Formula; Symmetry; Functional; Remark; Heat of formation [eV per atom]; observed
BaCdCO3F2; P63/m; PBEsol; -; -2.31; -
Hf4AlPC2; P-6m2; TM; -; -0.97; -
chalcopyrite zinc silicon phosphide; -; r2SCAN; -; -0.40; formation enthalpy = -123.9 kJ/mol
V4AlC2P; P-6m2; HSE06; -; -0.76; -
Y2LuAlO6; R-3; r2SCAN+D3(BJ); doubtful: it includes the strain energy of another functional's geometry; -3.69; -
ScZrRuIr; F-43m; PBEsol; -; -0.83; -
Ca2La4Ge2ON; I4/mmm; PBEsol; -; -1.24; -
V4Pd; Fmmm; HSE06; -; -0.14; -
LuInGa; P-6m2; r2SCAN; -; -0.47; -
BaBe2Sb2; I4/mmm; optB88-vdW; -; -0.38; -
In3Ga3AlSb7; R3m; BEEF-vdW; doubtful: it includes the strain energy of another functional's geometry; -0.11; -
Ba4CaSc3Sb4; I-42m; PET-OMat-S (machine-learned potential); -; -0.76; -
K2TaBiO6; Fm-3m; r2SCAN; -; -2.07; -
MgCo2Al3; P4/mmm; r2SCAN; -; -0.31; -
YScO3; P63/mmc; HSE06; doubtful: it includes the strain energy of another functional's geometry; -3.76; -
K2GeAs2; Ibam; rSCAN; doubtful: it includes the strain energy of another functional's geometry; -0.50; -
Ag2ZnTiS2Te2; Fmm2; r2SCAN+SOC; doubtful: it includes the strain energy of another functional's geometry; -0.58; -
PdAuZn; I4mm; r2SCAN; -; -0.36; -
La3PAs2; Immm; r2SCAN+SOC; -; -1.84; -
HfPt4Se9Te; P3m1; optB88-vdW; -; -0.52; -
Li5PSe; P4/mmm; HSE06; doubtful: it includes the strain energy of another functional's geometry; -0.99; -
BaIn2AgZn; I4mm; optPBE-vdW; -; -0.34; -
TiP2O6F2; P-3m1; optB88-vdW; doubtful: it includes the strain energy of another functional's geometry; -2.74; -
In4AlSb5; I-4m2; r2SCAN; -; -0.23; -
Ag2Ga2S3Te; C2; r2SCAN+D4; doubtful: it includes the strain energy of another functional's geometry; -0.57; -
Zr3S4Se2; P31m; MACE-MPA-0+D3(BJ) (machine-learned potential); -; -1.54; -
sodium hexafluorostannate (Na2SnF6); P-31m; RPA@r2SCAN; -; -2.89; -
W2SiGe; Cmmm; RPA@r2SCAN; -; 0.38; -
HgZn4S2Te3; R3m; MACE-MPA-0 (machine-learned potential); -; -0.46; -
MgZnHfO4; Cm; RPA@r2SCAN; -; -2.91; -
Hf2Nb3N4; P-3m1; r2SCAN+SOC; -; -1.40; -
Mg2Cd3S4Se; R3m; HSE06; -; -1.08; -